Simulation summary

transition-state theory on rev-vdW-DF2//r2SCAN+rVV10 predicts that the etch step (*O)2Si(OH)2 + HCOOH(g) → (*O)Si(OCHO)(OH)2 + *OH (HCOOH breaking the Si-O back bond; once the site has reacted with 1 H2O) on amorphous SiO2 with 4.1 OH per nm² (at the Si that starts bonded to O at 1.61, O at 1.63, O at 1.63 and O at 1.63 Å, whose 1.63 Å bond breaks, 1.45 nm² cell) (remark: r2SCAN+rVV10 missed its lab check on barriers; one patch of a glass that a learned potential made; one site of one small amorphous model; the surface is metastable, as it has a lower form) has a log base 10 of the number of barrier crossings per second per open site from the gas at 250 °C and 1 Torr of -4.8, a log base 10 of the number of barrier crossings per second per open site from the gas at 600 °C and 1 Torr of -2.5, a log₁₀ of the surface reaction rate constant k (s⁻¹) from the adsorbed state at 25 °C of -9.8, a log₁₀ of the surface reaction rate constant k (s⁻¹) from the adsorbed state at 250 °C of -0.4 and a log₁₀ of the surface reaction rate constant k (s⁻¹) from the adsorbed state at 600 °C of 4.7.
transition-state theory on r2SCAN+rVV10 gives the etch step (*Si)2(*SiCl)Si• + CH3F(g) → (*Si)2(*SiCl)SiF + CH3(g) (the dangling bond taking F from CH3F) on Cl-Si(100) surface (2×1, 1 Cl on each dimer atom) (1.18 nm² surface cell) (remark: this method missed its lab check on barriers; semilocal DFT tends to lower or remove radicals' barriers) a log base 10 of the number of barrier crossings per second per open site from the gas at 25 °C and 1 Torr of -2.0, a log base 10 of the number of barrier crossings per second per open site from the gas at 250 °C and 1 Torr of 0.3, a log base 10 of the number of barrier crossings per second per open site from the gas at 600 °C and 1 Torr of 1.9, a log₁₀ of the surface reaction rate constant k (s⁻¹) from the adsorbed state at 25 °C of 4.2 and a log₁₀ of the surface reaction rate constant k (s⁻¹) from the adsorbed state at 250 °C of 7.6.
transition-state theory on HSE06-D3(BJ)//r2SCAN+rVV10 gives the reaction AsH3(g) → AsH2* + H* (dissociative adsorption) at the two atoms of one dimer (bare Ge and bare Ge) on bare Si(001)-2×1 surface (2.36 nm² surface cell) (remark: r2SCAN+rVV10 missed its lab check on barriers) a decadic logarithm of the rate per available site in 1/s, from the gas phase over the barrier, at 1 Torr and 400 °C of 3.9, a decadic logarithm of the rate per available site in 1/s, from the gas phase over the barrier, at 1 Torr and 600 °C of 3.6, a decadic logarithm of the rate per available site in 1/s, from the gas phase over the barrier, at 1 Torr and 800 °C of 3.5 and a decadic logarithm of the rate per available site in 1/s, from the gas phase over the barrier, at 1 Torr and 1000 °C of 3.4.
transition-state theory on HSE06-D3(BJ)//r2SCAN+rVV10 gives the etch step (*N)2SiF2 + HF(g) → (*N)SiF3 + *NH (HF breaking the Si-N back bond; once the site has reacted with 1 HF) on amorphous Si3N4 with 4.3 F and 4.3 NH per nm² (at the Si that starts bonded to F at 1.58, F at 1.58, N at 1.72 and N at 1.74 Å, whose 1.72 Å bond breaks, 1.16 nm² cell) (remark: r2SCAN+rVV10 missed its lab check on barriers; its edge-sharing tetrahedra may be unusually reactive; one patch of a glass that a learned potential made; one site of one small amorphous model; the surface is metastable, as it has a lower form) a log base 10 of the number of barrier crossings per second per open site from the gas at 25 °C and 1 Torr of -9.9, a log base 10 of the number of barrier crossings per second per open site from the gas at 250 °C and 1 Torr of -4.6, a log base 10 of the number of barrier crossings per second per open site from the gas at 600 °C and 1 Torr of -1.7, a log₁₀ of the surface reaction rate constant k (s⁻¹) from the adsorbed state at 25 °C of -6.3, a log₁₀ of the surface reaction rate constant k (s⁻¹) from the adsorbed state at 250 °C of 1.6 and a log₁₀ of the surface reaction rate constant k (s⁻¹) from the adsorbed state at 600 °C of 5.7.
transition-state theory on ωB97M-V//r2SCAN+rVV10 predicts that the reaction GeH4(g) → GeH3* + H* (dissociative adsorption; GeH3 goes to the C atom and H to the Si atom) at an atom of a step's edge and a top atom bonded to it (bare C and bare Si) on otherwise H-covered 4H-SiC(0001) with bilayer steps (2.62 nm² cell) (remark: r2SCAN+rVV10 missed its lab check on barriers) has a decadic logarithm of the rate per available site in 1/s, from the gas phase over the barrier, at 1 Torr and 1100 °C of 3.0, a decadic logarithm of the rate per available site in 1/s, from the gas phase over the barrier, at 1 Torr and 1350 °C of 3.0, a decadic logarithm of the rate per available site in 1/s, from the gas phase over the barrier, at 1 Torr and 1600 °C of 3.1, a log10 k (s⁻¹) for barrier crossing from the adsorbed state, 1100 °C of 10.6 and a log10 k (s⁻¹) for barrier crossing from the adsorbed state, 1350 °C of 10.8.
transition-state theory on rev-vdW-DF2//r2SCAN+rVV10 gives the reaction SiH2Cl2(g) + H* → SiHCl2* + H2(g) (exchange with a surface group; the two bonds swap partners) at a surface Ge atom on H/Ge(110) (1.36 nm² surface cell) (remark: not checked against measurements) a decadic logarithm of the rate per available site in 1/s, from the gas phase over the barrier, at 1 Torr and 300 °C of -14.6, a decadic logarithm of the rate per available site in 1/s, from the gas phase over the barrier, at 1 Torr and 400 °C of -12.2, a decadic logarithm of the rate per available site in 1/s, from the gas phase over the barrier, at 1 Torr and 500 °C of -10.3, a log10 k (s⁻¹) for barrier crossing from the adsorbed state, 300 °C of -5.5, a log10 k (s⁻¹) for barrier crossing from the adsorbed state, 400 °C of -2.8 and a log10 k (s⁻¹) for barrier crossing from the adsorbed state, 500 °C of -0.9.